Simulation summary

| Crystal | Symmetry | Theory | Result |
|---|---|---|---|
| CsSrI3 | Cmcm | HSE06, on the structure from r2SCAN+rVV10, of the electrons alone, at long wavelengths | birefringence in HSE06 0.011; refractive index in HSE06 1.784 |
| NiW2P3 | C2/m | r²SCAN | shear modulus 112 GPa; Young's modulus 287 GPa |
| Ruddlesden-Popper Ba2SnO4 | I4/mmm | TASK | calculated band gap 4.23 eV |
| MgIn5S8 | F-43m | r²SCAN | density 4.37 g/cm³; energy above competing phases 39 meV/atom; cohesive energy 3.53 eV/atom; states at Fermi level 0.20 per eV per atom |